Task: estimate the hybrid DFT (HSE06) result for the (Li_i–La_Hf) defect complex in m-hafnium(IV) oxide (net charge +2, spin quantum number 1, approx. C1 local symmetry).
Answer: sum of Hf atomic spin populations -0.06 electrons, sum of La atomic spin populations 0.04 electrons, sum of Li atomic spin populations -0.01 electrons and sum of O atomic spin populations 2.03 electrons